{"compound": "(021) BaCu2O4 surface", "space_group": "Cmmm", "method": "r²SCAN", "ionization energy [eV]": 5.27}
{"compound": "MgInSi", "space_group": "P-1", "method": "r²SCAN", "net moment [μB/atom]": 0.00}
{"compound": "MoSe", "space_group": "C2/m", "system": "NSP calculation", "expt.": "Mo6Se6 (phase not stated): formation enthalpy -478.4 kJ/mol (298 K, fluorine combustion calorimetry)", "method": "r²SCAN+rVV10", "energy of formation [eV/atom]": -0.25}
{"compound": "U4Co3Ni", "space_group": "P-4m2", "method": "r²SCAN", "volume [Å³/atom]": 15.0}
{"compound": "Ti2TaVN6", "space_group": "P4mm", "method": "r²SCAN", "density [g/cm³]": 4.80, "energy above competing phases [meV/atom]": 169, "cohesive energy [eV/atom]": 6.31, "states at Fermi level [per eV per atom]": 0.01}
{"compound": "K2BaTiS5", "space_group": "P21", "method": "rev-vdW-DF2", "density [g/cm³]": 3.15}
{"compound": "CoZr3S6", "space_group": "Cm", "method": "r²SCAN", "density [g/cm³]": 4.24, "energy above competing phases [meV/atom]": 32, "cohesive energy [eV/atom]": 5.53, "states at Fermi level [per eV per atom]": 0.04}
{"compound": "CoTiN", "space_group": "P4/nmm", "method": "r²SCAN", "remark": "the magnetic order is undecided", "net moment [μB/atom]": 0.58}
{"compound": "MgAl2Si2", "space_group": "P42/nmc", "method": "r²SCAN", "density [g/cm³]": 2.09, "cohesive energy [eV/atom]": 3.60}
{"compound": "TaMoO4", "space_group": "Cmmm", "method": "HSE", "calculated band gap [eV]": 1.13}
{"compound": "Ni2O(AsO4)", "space_group": "C2/c", "method": "r²SCAN+U", "remark": "not an altermagnet", "spin polarisation of a current along its best direction [%]": 0.00, "largest altermagnetic splitting [eV]": 0.00, "mean altermagnetic splitting [eV]": 0.000}
{"compound": "YInW2N6", "space_group": "R3", "method": "r²SCAN", "energy of formation [eV/atom]": -0.67}